Crystal, Symmetry, Method, Volume [Å³ per atom]
NaAsH2, C2, r2SCAN+rVV10, 16
half-Heusler MgPdSb, -, GGA-PBE, 21
Cs2RbKI4, #25, r2SCAN+rVV10, 43
Zn2SeIBr, Imm2, HSE06+D3, 28